Computed values

Crystal  Symmetry  Method  Remark  Result
hexagonal NaFe6P4  P-6m2  r²SCAN  the magnetic order is undecided  net magnetic moment μ 0.01 Bohr magnetons per atom
HoIr3B  Pm-3m  r²SCAN  -  modulus of elasticity in shear 118 GPa; Young's modulus 304 GPa
Cu2Ge2O5  Cc  r²SCAN  -  mean atomic volume 15.7 Å³/atom
rhombohedral Li2Hf2IrPtAlSn  R3m  HSE06  -  theoretical minimum direct energy gap 1.97 eV; theoretical band gap with SOC 1.99 eV
rhombohedral CaPbO3  R3c  r²SCAN  -  ΔHf -1.94 eV atom⁻¹
cubic BaMn4O12  Im-3m  r²SCAN  -  maximum local moment m_max 2.11 μ_B; saturation magnetization 0.00 T; Fermi-level spin polarization magnitude 100 %; energy advantage of parallel spin alignment over the best alternative arrangement -104 meV per magnetic atom
Ag3AlP2  I-42d  r²SCAN+rVV10  -  mean atomic volume 18.0 Å³/atom
tetragonal Bi4O4Se3  I4mm  r²SCAN+D4  -  ρ 6.29 g cm⁻³; formation energy with respect to competing phases 385 meV per atom; DOS at the Fermi level 0.36 per eV per atom